| compound | system | functional | remark | E_act (adsorbed reactants → TS) [eV] | transition state energy ETS referenced to the non-interacting reactants [eV] |
|---|---|---|---|---|---|
| α-cristobalite SiO2(101) with 4.9 single silanols per nm² | reaction Zn-O-H* + InMe3 → Zn-O-InMe2* + CH4 (next cycle's ligand exchange; following O-H* + ZnMe2 → O-ZnMe* + CH4 and then O-ZnMe* + H2O → O-Zn(OH)* + CH4; the grafted Zn is bonded to one O and one OH of the surface), 1.63 nm² cell | r²SCAN+rVV10 | this method missed its lab check on barriers; a lower path may exist | 0.91 | -0.20 |